Computed values

Calculations on perovskite SrTiO3 with 6 Sr replaced by Ca and 6 Ti by Zr in a supercell of 8 formula units (single SQS, zero stress, space group P1) with r²SCAN+rVV10 (remark: not checked against measurements) yield an average distance from Sr to its bonded neighbors of 2.584 Å, a minimum first-shell bond length R_min of Sr of 2.410 Å, an effective number of nearest neighbors around Sr of 7.2, a Δr_max(Sr) from the ideal site of 0.18 Å, an average distance from Ca to its bonded neighbors of 2.470 Å and a minimum first-shell bond length R_min of Ca of 2.320 Å. Calculations on (Al, Ta) co-doped SrZrO3 perovskite (1 Al and 1 Ta on Zr sites per 8 f.u.) (lowest-energy arrangement identified, zero stress, space group P-1) with r²SCAN+rVV10 (remark: not checked against measurements) yield an average distance from Sr to its bonded neighbors of 2.706 Å, a minimum first-shell bond length R_min of Sr of 2.484 Å, an effective number of nearest neighbors around Sr of 8.8, a Δr_max(Sr) from the ideal site of 0.18 Å, an average distance from Zr to its bonded neighbors of 2.086 Å and a minimum first-shell bond length R_min of Zr of 2.060 Å.